DFT results

As measured, unstrained ZnS (F-43m) has a thermal conductivity of 27 W/(m K) (m-ZnS grade). Within PET-MAD-S 1.6 (machine-learned potential), zinc-blende ZnS (under biaxial strain of +1.6% in the (110) plane) is found to have a wavenumber of the lowest-lying optical phonon at the Brillouin zone centre (negative if imaginary) of 264.0 cm^-1, a lattice thermal conductivity (κxx + κyy + κzz)/3 at 300 K of 34.70 W/(m·K) and an average lattice thermal conductivity of the isotopically pure crystal at 300 K of 37.92 W/(m·K).
MgZnGe2As4 (I-4) was studied in MACE-MPA-0 (machine-learned potential), where its Voigt–Reuss–Hill shear modulus equals 21.73 GPa, its polycrystalline Young's modulus (Hill) equals 57.99 GPa, its C11 equals 77.25 GPa, its C12 equals 51.75 GPa, its C13 equals 49.19 GPa and its C33 equals 71.46 GPa.
Na3Li3H4At2 (C222) was studied in DFT-r2SCAN, where its formation energy from the elements equals -0.7 eV per atom.
Cs2SiCl4Br2 (I4/mmm) was studied in DFT (LDA), where its conduction-band effective mass equals 0.61 m_e.
Al3PAs2 (Imm2) was studied in MVS, where its direction-averaged hole mass mh (harmonic mean) equals 0.340 m_e.
Cu2SiO4 (I-42d) (under biaxial strain of +1.6% in the (001) plane) was studied in DFT-HSE06, where its magnetic moment equals 0.3 μ_B/atom.
Within HSEsol, BaAuMg2Si (I4mm) is found to have a calculated Eg of 0.0 eV.
Hf4Al2CF (P-3m1) was studied in DFT-HSE06, where its calculated Eg equals 0.0 eV.
Within MACE-MPA-0 (machine-learned potential), Ba2LaTaO6 (C2/m) is found to have a formation energy from the elements of -3.3 eV per atom.
Experiment gives TaNO (P21/c) a band gap of 2.5 eV (approximate value). Within DFT-HSE06, TaNO (I4_1md) is found to have a calculated Eg of 2.6 eV.
Within DFT-PBEsol, NaLiAu2F8 (C2/m) is found to have a bulk modulus B of 28 GPa.
Ga3AlP2As2 (R3m) (+2% biaxial strain in the (11-20) plane) was studied in DFT-HSE06, where its calculated Eg equals 1.7 eV.
RbSiH2 (C2) (-1% biaxial strain in the (100) plane) was studied in MS0, where its calculated Eg equals 2.7 eV.
Within LDA (VWN), SrAg2Al2 (I4/mmm) is found to have a density of states within about 0.2 eV of the Fermi energy of 0.494 states/eV per atom.
TaWMo2S8 (P3m1) (under biaxial strain of +0.5% in the (0001) plane) was studied in MVS, where its density of states within about 0.4 eV of the Fermi energy equals 0.172 states/eV per atom.
Within DFT-HSE06, LaNiCuSi2 (I-4m2) is found to have a V/N of 17 Å3/atom.
Within DFT (LDA), Ir4As4Te3Se (R3) (remark: doubtful) is found to have a one-third of the trace of the high-frequency dielectric tensor of 19.64 and a long-wavelength refractive index n∞ averaged over polarisation directions of 4.432.
AgZn2AlSe4 (I-42m) was studied in PET-OMAD-S (machine-learned potential), where its Voigt–Reuss–Hill shear modulus equals 23.70 GPa, its polycrystalline Young's modulus (Hill) equals 62.99 GPa, its C11 equals 81.92 GPa, its C12 equals 51.49 GPa, its C13 equals 51.55 GPa and its C33 equals 80.23 GPa.
TlHfS2Cl (P2_1/m) (under uniaxial strain of -1.5% in the [010] direction) was studied in DFT-r2SCAN, where its static k value equals 22.
BaAg2PtAu (I4mm) was studied in DFT-HSE06, where its wavenumber of the lowest-lying optical phonon at the Brillouin zone centre (negative if imaginary) equals 62.10 cm^-1.
InScO3 (Imma) (cell parameters taken from YScO3) was studied in QSGW, where its calculated Eg equals 3.6 eV.
Within DFT-PBEsol, Li3AgTe (P63/m) is found to have a V/N of 22 Å3/atom.
KAg3SnSe4 (P-43m) was studied in GAM, where its formation energy from the elements equals -0.3 eV per atom.
InAl2BP4 (R3m) (at a pressure of 16 GPa) was studied in mBEEF, where its V/N equals 17 Å3/atom.